DD-PBE0 on HSE06 geometries gives hafnium-site magnesium paired with hafnium-site titanium (MgHf–TiHf) in polar orthorhombic HfO2 [No. 29] (charge -1, spin 1/2, about C1 symmetry, nucleus: Ti with 7 O at 1.78 to 2.52 Å, part of the defect, 3.53 Å from the atom with the most spin) (remark: transition-metal guests' couplings missed their lab check; this charge is never the stable one; the electron may be partly the host's own) a ⁴⁷Ti isotropic hyperfine coupling constant of 0.03 MHz and a ⁴⁷Ti anisotropic hyperfine coupling b (A∥ = a + 2b) of -0.08 MHz. LDA on rescaled PBEsol geometries predicts that the densely packed, square-faceted A step on the (111) facet of Pt [No. 225] (vicinal model: unreconstructed (335), single-height steps, terrace width = 8.8 Å) (remark: such dipoles came out smaller than the few measured ones) has an electric dipole moment of one repeat length of step (positive for work function change ΔΦ < 0) of 0.075 D.